Calculated properties

compound, symmetry, case, experimental value, theory, net magnetization [μB per atom]
Mn3Sn intermetallic, "P63/mmc, #194", -, -, r2SCAN meta-GGA, 2.1
FeCo3 intermetallic, "P-3m1, #164", "(10-10) slab, 4.2 Å film", -, r2SCAN meta-GGA, 2.1
PtNi3 intermetallic, "I4/mmm, #139", -, Ni0.75Pt0.25 (alloy): saturation moment per atom 0.44 μB, r2SCAN meta-GGA, 0.7
PrMnSi (praseodymium manganese silicide), "P4/nmm, #129", "(100) slab, 3.9 Å film", -, DFT (PBEsol), 1.7